- 3C-silicon carbide, C-site Na, relaxed off-site Na configuration, +3 charge state: PBEsol (partly with r2SCAN force constants) + T-matrix (remark: not checked against measurements; the defect's scattering is probably a little low; a weak resonance can come from the cell's size; from a small supercell, whose images affect the defect strongly; rough, as a distortion around the defect is nearly unstable) phonon-scattering resonance frequency f_res 2.3 THz
- In-Zn-O in the amorphous phase (In:Zn at. ratio 1:2), O atom (neighbours In at 2.07 Å (which has 5 O), In at 2.16 Å (6 O), In at 2.19 Å (5 O), In at 2.24 Å (5 O); 2.63 Å from the defect) at interstitial H (charge -1; as H on metal; nearest metals In at 1.9 Å, In at 1.9 Å, In at 3.1 Å, Zn at 3.1 Å and Zn at 3.2 Å): LAK ΔSCF on r2SCAN geometries (remark: not checked against measurements; a learned potential made the glass; usually not the lowest form at this charge; without the cell's charged background, about 0.2 eV higher per unit of positive charge) O 1s XPS binding energy shift vs. the mean over O atoms in the defect-free film -0.02 eV
- Ga-Zn-O in the amorphous phase (Ga:Zn at. ratio 1:1), O vacancy holding one H (charge 0; as H on metal; the missing O was bonded to 2 Ga and 1 Zn; nearest metals Ga at 1.8 Å, Zn at 2.0 Å, Ga at 2.9 Å, Zn at 3.0 Å and Zn at 3.1 Å): HSE06 on r2SCAN geometries (remark: not checked against measurements; a learned potential made the glass; this form is never the stable one in HSE06) overall ESR hyperfine broadening from In, Ga and H nuclei (standard deviation σ) 95.2 mT, RMS field spread σ_B of the whole In, Ga and H EPR hyperfine pattern about its center of gravity (largest single-nucleus contribution excluded) 5.3 mT, fractional spin participation ratio in a supercell of approximately 160 atoms 0.036
- an adlayer of C2H5 on Pt(111), 1.29 nm² cell: rev-vdW-DF2 (remark: a forced packing, past saturation) adsorbate formation energy averaged over the layer, 10.1 nm⁻², with chemical potentials set by CH4(g) and H2(g) 2.12 eV
- wz-AlN:Be,Hf with 8.33% Be and 8.33% Hf as percentages of all cation sites, fully relaxed Al40Be4Hf4N48 supercell, one special quasi-random structure: DFT-HSE06 (remark: not checked against measurements) unit-cell edge length a 3.135 Å, c-axis lattice constant 4.939 Å
- low-cristobalite SiO2 (101) facet terminated by single silanols at 4.9/nm², C atom (in C6H19AlHfN3O2; bonded to 3 H and N; one of 6 alike) of the adsorbed product of the step Al-O-H* + Hf(NMe2)4 → Al-O-Hf(NMe2)3* + HNMe2 (earlier: AlMe3 monomer binds at O-H and loses Me as CH4, then H2O replaces the grafted group's Me with OH, releasing CH4 (twice)), adsorbed at an areal density of 0.61/nm²: HSE06 ΔSCF on r2SCAN+rVV10 geometries (remark: not checked against measurements; the product may have lower forms) C 1s XPS peak shift in binding energy, with C bonded to 3 H and one N in vapor-phase Hf(NMe2)4 set to zero -0.11 eV
- the gas-phase dissociation Si(iBu)F3 → Si(iBu)F2 + F: B2GP-PLYP-D3(BJ)//ωB97X-D3(BJ) (remark: not checked against measurements) bond dissociation energy D_0 6.99 eV
- a free-standing (111) film of 3 cation layers cut from polar orthorhombic (Pca21) ZrO2, polar axis c, with 4 H2O taken up on each face and 1 × (H⁺ taken off on the positive face and H⁺ added on the negative face) per 46 Å² cell: one-shot HSE06 on r2SCAN+rVV10 orbitals and geometries (remark: this method missed its lab check; some molecules are loosely bound and turn easily; sensitive to the arrangement of H; the k-mesh can miss a band edge) E_vac − E_VBM(bulk) at the positive polar surface 6.87 eV, E_vac − E_VBM(bulk) at the negative polar surface 6.27 eV
- amorphous Al2O3 with 7.2 OH per nm², reaction O-H* + SiMe3(OMe) → O-SiMe3* + MeOH (SiMe3(OMe) = methoxytrimethylsilane), 1.11 nm² cell, gas at 10 Pa: transition-state theory on rev-vdW-DF2//r2SCAN+rVV10 (remark: this method missed its lab check on sticking probabilities; crowded by its periodic images; one patch of a glass that a learned potential made; the slab has a lower form) Arrhenius activation energy at 250 °C, relative to the adsorbed state 1.34 eV, log10(k/s⁻¹) from the adsorbed state at 250 °C -0.2, log10 of the back-reaction rate constant in s⁻¹ at 250 °C 6.6, log10 of the reactive sticking coefficient at 250 °C -10.4
- reaction cyclo[C(CH2CH3)(SiH2)CHCHCHCH]* → cyclo[C(CH2CH3)(SiH)CHCHCHCH]* + H* on Si-terminated CoSi2(111): harmonic transition-state theory on RPBE//rev-vdW-DF2 base-10 logarithm of the forward reaction rate constant in s⁻¹ at 200 °C 13.0, base-10 logarithm of the forward reaction rate constant in s⁻¹ at 300 °C 13.1, base-10 logarithm of the forward reaction rate constant in s⁻¹ at 400 °C 13.1, 300 °C reverse rate constant per site at unit coverages, log10(k/s⁻¹) 5.8
- aqueous Hf(OH)3-OHf(OH)3 + H3PO4 reaction (Hf–O cleavage, HfO2 cluster model), 3 added explicit waters, c(etchant) = 1 mol/L, via initial addition of the new group to the metal: ωB97M-V/C-PCM//B3LYP-D4 (remark: this method missed its lab check; includes the metal's uptake of water; the metal may hold too few waters; forms with a further bridge, which can be much lower, were left out) Gibbs free energy of the reactant complex relative to the separated reactants at 25 °C -114.9 kJ mol⁻¹, first transition-state free energy referenced to the reactants at infinite separation (hafnium–oxygen bond formation, 25 °C) -82.1 kJ mol⁻¹, relative Gibbs energy ΔG of the intermediate (bond uncleaved, incoming non-water group bound to the metal, 25 °C, separated reactants as zero) -139.4 kJ mol⁻¹, relative free energy of TS2 at 25 °C (Hf-O cleavage, separated reactants taken as zero) -86.9 kJ mol⁻¹, G_rel of the product complex (25 °C, reference: infinitely separated reactants) -88.6 kJ mol⁻¹
- SiOCN glass (H atomic fraction 11%, model stoichiometry Si40O40N18C10H14), one Ar atom: PBE0-D3(BJ) on r2SCAN+rVV10 geometries (remark: not checked against measurements; the glass is a bond-switching model) gas permeation barrier, taken as the maximum insertion energy along the easiest path through the glass with respect to the free gas (median of 5 supercells) 1.00 eV, 5-cell median of the bottleneck energy on the easiest diffusion path through the glass, relative to the most stable site 1.27 eV
- aqueous conversion of [Ni(NO3)3(H2O)3]⁻ (octahedral, triplet, ligand bound by 3 O) to [Ni(NO3)3(H2O)2]⁻ (octahedral, triplet, ligand bound by 4 O), balanced by liquid water; ligand, in any protonation state: nitrate: r2SCAN-D4/SMD//B3LYP-D4 with no outer waters (remark: not checked against measurements) standard free energy change ΔG° at 25 °C 3.9 kJ mol⁻¹
- Mo3Si film grown by thermal ALD from sequential MoCl5 and SiH4 exposures, in that order, on Si-terminated Mo3Si(110), doses: 10 Pa for 2 s then 100 Pa for 10 s, with 5 s purges: a mean-field microkinetic model on RPBE//rev-vdW-DF2 (worse than guessing on published processes) (remark: this model missed its lab check; some by-products' volatility is assumed; no growth of Mo3Si; that may be false, as this functional puts deposition too far uphill; the amount may depend on the film's assumed reach; not yet steady) net GPC (Mo, 100 °C) 0.00 atoms/nm², net GPC (Si, 100 °C) -0.0052 atoms/nm²
- In-Zn-O in the amorphous phase (In:Zn at. ratio 1:1), O atom (bonded to 2 In and 2 Zn; 3.99 Å from the defect) at interstitial H (charge -1; as H on metal; nearest metals In at 2.0 Å, In at 2.0 Å, Zn at 2.8 Å, In at 2.9 Å and In at 3.8 Å): DFT-r2SCAN (remark: such values missed their lab check; a learned potential made the glass; usually not the lowest form at this charge) ¹⁷O QCC (C_Q) 2.58 MHz, asymmetry parameter of the nuclear quadrupole interaction 0.37
- V3B4 (Immm): r2SCAN+rVV10//rev-vdW-DF2 (remark: not checked against measurements) Gibbs free energy of formation at 200 °C (harmonic approximation) -0.865 eV/atom, Gibbs free energy of formation at 300 °C (harmonic approximation) -0.859 eV/atom, Gibbs free energy of formation at 400 °C (harmonic approximation) -0.853 eV/atom
- 1,2,4-triazole adsorbed on TiN(111), with a full layer of O in the places of the next N, adsorbed as the whole molecule, 1.08 per square nanometre: vdW-DF2 (remark: an idealized termination; a bond of the surface opens) closest bonding distance of adsorbate N to surface Ti 2.16 Å
- free pair of neutral rubidium and barium atoms, energetically lowest electronic state obtained: scalar-relativistic r2SCAN E(HOMO) at a distance of 1.4 Å -3.04 eV, E(HOMO) at a distance of 1.5 Å -2.63 eV, E(HOMO) at a distance of 1.6 Å -2.69 eV, E(HOMO) at a distance of 1.8 Å -2.16 eV, E(HOMO) at a distance of 2 Å -1.99 eV, E(HOMO) at a distance of 2.2 Å -2.05 eV
- OSG (SiCOH) with one methyl group per three Si atoms (modeled as Si30C10O55H30), one Xe atom, most favorable site in one cell, center to nearest glass atom 2.61 Å before insertion, shortest contact after insertion 2.98 Å for Xe–H: rev-vdW-DF2 on r2SCAN+rVV10 geometries (remark: not checked against measurements; the glass is a bond-switching model) incorporation energy E_inc (free-gas reference, negative means bound) -0.22 eV
- COOH* fragmentation step giving CO* + OH* on an Ir(111) slab: rev-vdW-DF2 (remark: this method missed its lab check) forward activation barrier from the adsorbed reactant 0.46 eV
- Ru (0001), bare, bis(ethylcyclopentadienyl)ruthenium adsorbed on a full inhibitor layer of trimethylamine (bound by NMe3 → C3H8N* + ½ H2; 3.2 per nm²), less one molecule per cell,, A = 1.57 nm² per cell: rev-vdW-DF2//r2SCAN+rVV10 (remark: not checked against measurements) molecular ΔE_ads (negative for binding) -0.82 eV
- the reaction CH3N(C)CCHN(CH2)CH2* → CH2N(CH2)CHC* + CH3NC* on Ni-terminated δ-Ni2Si(100) (axes b < a < c): optB88-vdW//rev-vdW-DF2 (remark: not checked against measurements) ΔE_rxn (species adsorbed separately) -0.29 eV
- [ReO3(OH)(H2O)](aq), trigonal-bipyramidal geometry, singlet state: ωB97M-V/SMD//B3LYP-D4 with 12 explicit outer waters (remark: a species may have a lower form) average total IAO charge on the outer-sphere water molecules 0.18 e
- amorphous indium gallium zinc oxide with an atomic ratio of In:Ga:Zn = 1:2:1, O atom (bonded to 3 Ga; 2.74 Å from the defect) at an O vacancy holding one H (charge +1; as H on metal; the missing O was bonded to 3 Ga; nearest metals Ga at 1.9 Å, Ga at 2.3 Å, Ga at 2.3 Å, Zn at 2.5 Å and Ga at 3.4 Å): HSE06 on r2SCAN geometries (remark: such values missed their lab check; a learned potential made the glass) ¹⁷O QCC (C_Q) 5.60 MHz